Calculations on a phosphorus substitutional on sulfur (P_S) (site 2 of 6) in a sheet of Mo1 S6 Te4 W4 (1/18 substitution) with HISS (remark: doubtful) yield an E_vac − E_CBM of 4.69 eV.
Calculations on a neutral molybdenum-on-iridium antisite (Mo_Ir) in orthorhombic molybdenum iridium silicide MoIrSi (Pnma, No. 62) (24-atom simulation cell, with respect to the elemental phases) with revTPSS (remark: doubtful: it includes the strain energy of another functional's geometry) yield a ΔE_f of 1.50 eV.
With HSE06, we obtain for a (100) slab of tetragonal potassium indium bromide K3InBr4 (I4/mmm, No. 139) (film 9.8 angstroms in thickness) a surface energy γ of 0.09 J m⁻².
Calculations on a neutral germanium-on-silicon antisite (Ge_Si) (next to 2 Si and 2 Sn) in orthorhombic ordered Sn0.5Ge0.125Si0.375 (Amm2, No. 38) (32-atom simulation cell, with respect to the elemental phases) with PET-MAD-S 1.6+D3(BJ) (machine-learned potential) yield a ΔE_f of -0.14 eV.